First-principles data

When the band of the Si-O stretch of OH bonded to Si (mixed with the motion of the slab's own bonds; the higher in wavenumber of 2 such; one mode per cell) at the reacting site before the step O-HfCl3* + O → O-HfOCl2* + Cl (earlier: HfCl4 binds at O-H and loses Cl as HCl) on low-cristobalite SiO2(101) (single-silanol coverage: 4.9 nm⁻²) (1.6 nm² cell) is calculated with rev-vdW-DF2, the d_avg of the bonds involved in the stretching mode is 1.625 Å.

When a free-standing (110) slab of tetragonal (P42/nmc) HfO2 with 6 cation layers (indexed on a 3.6 × 3.6 × 5.2 Å cell, with 2 NH3 taken up on each face per 26 Å² cell) is calculated with r2SCAN+rVV10 (remark: not checked against measurements; it may have no barrier to the lower form; the bare film was held to its symmetry; only metastable), the ΔE_ads per NH3 vs. the bare slab (exothermic if negative) is -1.049 eV.